Calculated properties

Q: What does r²SCAN+rVV10//rev-vdW-DF2 give for Cu(CF3C(O)CC(CF3)O)(vtms) adsorbed on Al/Cu-terminated η2-CuAl(001) (axes b < c < a) (vtms: vinyltrimethylsilane, SiC5H12) (remark: the same calculation in rev-vdW-DF2 missed its lab check)?
A: The formation energy referenced to solid Cu and gaseous CH4, SiH4, H2O, HF and H2 is 11.42 eV.

Q: What does HSE06 give for P_Si near the Si4O5N2/Si(001) interface (1.6 Å into the amorphous Si4O5N2 from interface 2, at a site bonded to 1 N + 3 O, Fermi level at the VBM of Si, against black P and Si) (remark: one site in one model; includes a wider rearrangement of the stack; not checked against measurements)?
A: The E_form(q = 0) is 3.70 eV and the E_form(q = -1) is 5.08 eV.

Task: estimate the rev-vdW-DF2 result for CH2OH on the (321) surface of molybdenum precovered with 3.0 (CH3)3CN species per nm² (surface cell area 1.67 nm²) (remark: this method missed its lab check on clean surfaces; the layer has a lower arrangement that the search missed; the search may have missed a lower arrangement of the layer).
Answer: E_form (ref. CH4(g), H2O(g), H2(g)) 0.37 eV

Task: estimate the rev-vdW-DF2 result for CHOH on the (0001) surface of ruthenium precovered with 2.9 CH2CHCH2 species per nm² (surface cell area 1.02 nm²) (remark: this method missed its lab check on clean surfaces; an adsorbed state may be short-lived).
Answer: E_form (ref. CH4(g), H2O(g), H2(g)) 1.44 eV and change in adsorption energy relative to the clean surface (positive = weaker binding) 0.30 eV

Q: What does r2SCAN give for a Si vacancy near the interface of SiO2 on Si(111) (0.7 Å into the Si from interface 2, at a site bonded to 1 O + 3 Si, Fermi level at the VBM of Si, against Si) (remark: one site in one model; not checked against measurements)?
A: The E_form(q = +1) is 4.41 eV, the E_form(q = -1) is 3.94 eV and the E_form(q = -2) is 5.05 eV.

Task: estimate the r2SCAN result for interstitial O near the HfO2/GaN(0001) interface (0.5 Å into the GaN from interface 1, the Ga face, (0001), of GaN against HfO2, bonded to 4 Ga at charge +1, bonded to 1 Ga + 1 Hf + 1 N at charge 0, Fermi level at the VBM of GaN, against O2 molecules) (remark: one site in one model; not checked against measurements).
Answer: E_form(q = 0) 0.49 eV

Q: What does optB88-vdW//rev-vdW-DF2 give for CHCHNH on the Al-terminated (100) surface of NiAl (remark: the same calculation in rev-vdW-DF2 missed its lab check)?
A: The E_form (ref. CH4(g), NH3(g), H2(g)) is 0.52 eV.

Task: estimate the rev-vdW-DF2 result for SiH3SiHSiH3 adsorbed on Si-terminated CoSi2(111) precovered with 1.8 PF3 per nm² (1.12 nm² cell) (remark: this method missed its lab check on clean surfaces; an adsorbed state may be short-lived).
Answer: formation energy referenced to gas-phase SiH4 and H2 -1.10 eV

Task: estimate the optB88-vdW//rev-vdW-DF2 result for atomic hydrogen on the Si-terminated (011) surface of IrSi (lattice axes b < a < c), precovered with 5.1 OH per nm² (surface cell area 1.57 nm²) (remark: the same calculation in rev-vdW-DF2 missed its lab check on clean surfaces).
Answer: E_f [reference species: H2(g)] -0.50 eV and change in adsorption energy relative to the clean surface (positive = weaker binding) -0.22 eV

Task: estimate the r2SCAN result for N on O's site near the interface of amorphous HfO2 on amorphous InGaZn4O7 (1.7 Å into the amorphous HfO2 from interface 2, at a site bonded to 3 Hf, Fermi level at the VBM of amorphous InGaZn4O7, against N2 molecules and O2 molecules) (remark: one site in one model; includes a wider rearrangement of the stack; not converged with the cell's size; its depth differs with its charge; not checked against measurements).
Answer: E_form(q = +2) 2.84 eV

Q: What does rev-vdW-DF2 give for cyclo[CH2CH2CH2CH2CH] adsorbed on Si-terminated Mo5Si3(110) (remark: this method missed its lab check)?
A: The formation energy referenced to gas-phase CH4 and H2 is 3.30 eV.

Q: What does r²SCAN+rVV10//rev-vdW-DF2 give for surface-bound Si(CH3)(OC(CH3)(CHC(CH3)(O))) on Pt(111) (remark: the same calculation in rev-vdW-DF2 missed its lab check)?
A: The energy of formation from CH4(g), SiH4(g), H2O(g) and H2(g) is 1.95 eV.